DFT results

| formula | method | remark | result |
|---|---|---|---|
| reaction Mo(CH2CHCH2)Cp(CO)2* → Mo(CH2CHCH)Cp(CO)2* + H* on Mo(110) | r2SCAN+rVV10//rev-vdW-DF2 | the same calculation in rev-vdW-DF2 missed its lab check; it probably has a faster way to split | activation barrier relative to the adsorbed reactant 0.91 eV; transition-state level on the energy profile, with the gas-phase reactant as zero -4.83 eV |
| the reaction HCHO* → HCO* + H* on Ru(10-15) | r2SCAN+rVV10//rev-vdW-DF2 | the same calculation in rev-vdW-DF2 missed its lab check | activation barrier relative to the adsorbed reactant 0.19 eV; transition-state level on the energy profile, with the gas-phase reactant as zero -1.87 eV |
| decomposition of surface-bound CH2CH2I to surface-bound C2H4 and iodine adatom on Ir(111) | r2SCAN+rVV10//rev-vdW-DF2 | the same calculation in rev-vdW-DF2 missed its lab check | activation barrier relative to the adsorbed reactant 0.04 eV |